First-principles data

Q: What does r2SCAN give for the BiPo$_{2}$O$_{5}$F(0001) surface (P3m1, trigonal) (remark: perhaps lowered by a distortion)?
A: The surface energy σ is 0.3 J/m2.